Simulation summary

## TiN(001)/Si-terminated caesium chloride-structured RuSi(111) stack
r2SCAN+rVV10 results
work of separation (WoS): 1.69 J/m²
effective work of adhesion min(W_sep, 2γ_metal): 1.69 J/m²
Young–Dupré contact angle: 93 degrees
metal–substrate distance: 1.77 Å

## Pm-3m ZrRu(110) on Fm-3m GeTe(100)
r2SCAN+rVV10 results
remark: this method failed a lab check: work of separation
work of interfacial separation: 2.54 J/m²

## ScAl₃(100) on IrP₃(100)
r2SCAN+rVV10 results
remark: this method failed a lab check: work of separation
work of interfacial separation: 2.95 J/m²

## Ag₂O(110) on AlF₃(101̄4)
r2SCAN+rVV10 results
work of interfacial separation: 0.25 J/m²
shortest interatomic distance across the interface: 2.75 Å
potential step due to the interface dipole: 0.21 eV

## Cmcm TiSi2(001) on P63/mmc Zr3Al3C5(0001)
r2SCAN+rVV10 results
work of interfacial separation: 2.20 J/m²
shortest interatomic distance across the interface: 2.45 Å
V_CPD: 1.63 eV

## V₂AlC(101̄0) on SrSe(100)
r2SCAN+rVV10 results
remark: this method failed a lab check: work of separation
work of interfacial separation: 0.70 J/m²

## Hf₃Te₂(001) on ZrSi₂(010)
r2SCAN+rVV10 results
work of interfacial separation: 1.84 J/m²
shortest interatomic distance across the interface: 2.95 Å
V_CPD: 0.79 eV

## Al₃Sc(111)/orthorhombic perovskite-structured YAlO₃(100) stack
r2SCAN+rVV10 results
remark: this method failed a lab check: a work of adhesion's change between two substrates
work of separation (WoS): 1.39 J/m²
effective work of adhesion min(W_sep, 2γ_metal): 1.39 J/m²
Young–Dupré contact angle: 94 degrees

## Ta(110)/Sr-terminated orthorhombic perovskite-structured SrZrO₃(010) stack
r2SCAN+rVV10 results
remark: this method failed a lab check: a work of adhesion's change between two substrates
work of separation (WoS): 1.41 J/m²
effective work of adhesion min(W_sep, 2γ_metal): 1.41 J/m²
Young–Dupré contact angle: 120 degrees

## Mg(101̄1) on InBO₃(101̄4)
r2SCAN+rVV10 results
remark: this method failed a lab check: work of separation
work of interfacial separation: 1.88 J/m²

## P3121 Te(10-10) on Pnma CuSbS2(100)
r2SCAN+rVV10 results
work of interfacial separation: 0.28 J/m²
shortest interatomic distance across the interface: 3.30 Å
potential step due to the interface dipole: -0.29 eV

## Fm-3m HoAs(100) on Fm-3m PbF2(110)
r2SCAN+rVV10 results
remark: this method failed a lab check: work of separation
work of interfacial separation: 1.16 J/m²